Si(111), with one Br on each top Si atom, etch step (*Si)3SiBr + H2O(g) → (*Si)2SiBr(OH) + *SiH (H2O breaking the Si-Si back bond), 1.15 nm² cell
functional: r2SCAN+rVV10
zero-point correction to the activation barrier (from the adsorbed state): -0.05 eV
zero-point correction to the transition-state energy (relative to the separated reactants): -0.04 eV
zero-point correction to the adsorption energy before reaction: 0.01 eV
zero-point correction to the reaction energy (from the separated reactants to the product): 0.00 eV

amorphous 5:1:3 indium-gallium-zinc oxide, In atom (bonded to 6 O; 3.76 Å from the defect) at interstitial H (charge -1; as H on metal; nearest metals Zn at 1.7 Å, In at 2.0 Å, In at 3.0 Å, Zn at 3.1 Å and In at 3.5 Å)
functional: r²SCAN
remark: not checked against measurements; a learned potential made the glass; usually not the lowest form at this charge; without the cell's charged background, about 0.2 eV higher per unit of positive charge; with the core hole its sign may differ
initial-state In 1s binding-energy shift (relative to its element's mean in the defect-free film): -0.42 eV
initial-state In 1s binding-energy shift (relative to the same atom without the defect): -0.41 eV

amorphous 1:2:1 indium-gallium-zinc oxide, Ga atom (bonded to 4 O at 1.81 to 1.92 Å) (the 2nd highest in coupling of 3 such), undefected host, quenched structure no. 2
functional: HSE06 on r2SCAN geometries
remark: such values missed their lab check; a learned potential made the glass
quadrupole coupling C_Q of ⁷¹Ga: 17.5 MHz

Mg-doped antipolar orthorhombic Pbca Hf0.5Zr0.5O2 with 3.12% Mg on the cation sites and 1.56% charge-compensating O vacancies on the O sites, film constrained in plane to the (111) net of the polar phase, biaxially strained by +3%, own lowest-energy orientation, alloy modeled by one Zr16Hf15MgO63 SQS
functional: r2SCAN+rVV10
mean Bader charge of Mg: 1.77 e
mean Bader charge of Hf: 2.73 e
mean Bader charge of Zr: 2.69 e
mean Bader charge of O: -1.36 e